DFT results

Crystal & System & Theory & Remark & Built-in voltage (top electron barrier minus bottom, at zero displacement field) [V] \\
\hline
orthorhombic (Pca2_1) Hf0.5Zr0.5O2(001) ferroelectric capacitor with Ti-terminated TiN(111) electrodes at zero bias & 8 cation planes thick, ordered alloy, rock-salt TiN strained to fit the film, abrupt single-domain model, polarization counted from cubic fluorite, with Zr in place of all the outermost cations at its top interface & TASK on r2SCAN+rVV10 geometries & not checked against measurements; electrons in the film probably pin an interface's barrier; such voltages were far off in lab checks, mostly with the wrong sign & 0.00 \\